Computed values

## electron-impact dissociative attachment of IrOBr gas forming IrO and Br⁻
r²SCAN-D4//ωB97X-D3(BJ) results
remark: not checked against measurements; a ground state's spin is unsure
thermochemical onset at 0 K: 0.44 eV